{"formula": "Cd2HgS3", "sg": "#8", "case": "chlorine on the sulfur site (site 2 of 6), on 1 of 18 sublattice sites", "xc": "MS-B86bl", "remark": "doubtful: it includes the strain energy of another functional's geometry", "substitution energy [eV]": 0.19}
{"formula": "Be2MgS5Zn2", "sg": "#160", "case": "gallium on the zinc site (site 2 of 2), on 1 of 6 sublattice sites", "xc": "r2SCAN+D4", "remark": "doubtful: it includes the strain energy of another functional's geometry", "substitution energy [eV]": 2.10}
{"formula": "Hf3N4Sc2", "sg": "#164", "case": "bismuth on the hafnium site (3-fold site), on 1 of 12 sublattice sites", "xc": "PET-MAD-S 1.6 (machine-learned potential)", "substitution energy [eV]": 3.11}
{"formula": "HgISbTe", "sg": "#8", "case": "aluminum on the mercury site, on 1 of 6 sublattice sites", "xc": "LDA", "remark": "doubtful: it relaxed to a cell whose proportions differ from the given one's by over 8%", "substitution energy [eV]": 0.11}